{"compound": "MgLaPd2Ge2", "system": "(10-10)-oriented film, about 8 Å thick (on the ordered crystal's own axes)", "method": "HISS+SOC", "electron work function [eV]": 4.68}
{"compound": "PtAu4Cu5", "space_group": "P4/mmm, tetragonal", "system": "(1 1 0) surface plane, 7.9 Å film", "method": "DFT (PBEsol)", "electron work function [eV]": 5.10}
{"compound": "HfZrMo", "system": "(100)-oriented film, about 8 Å thick", "method": "hybrid DFT (HSE06)", "electron work function [eV]": 3.24}
{"compound": "Nb4Mo3Cr", "space_group": "P4/mmm, tetragonal", "system": "(1 1 0) surface plane, 6.7 Å film", "method": "DFT (r2SCAN)", "remark": "doubtful", "electron work function [eV]": 4.62}
{"compound": "SrAu2Ge2", "space_group": "P4/nmm", "system": "(110) surface, 6.7 Å film", "method": "DFT (r2SCAN)", "electron work function [eV]": 3.95}
{"compound": "Ag2RhBr6", "space_group": "P-31m, trigonal", "system": "two-dimensional (2D) nanosheet, 1 layer", "method": "r²SCAN+D3(BJ)", "electron work function [eV]": 6.49}
{"compound": "Fe4Pt", "space_group": "I4/m, tetragonal", "system": "(1 1 0) surface plane, 4.6 Å film", "method": "r²SCAN+rVV10", "electron work function [eV]": 3.96}
{"compound": "MgAuSb", "system": "(110) film, about 11 Å thick (on the ordered crystal's own axes), with Cd for the outermost Mg", "method": "DFT (r2SCAN)", "remark": "doubtful", "electron work function [eV]": 4.47}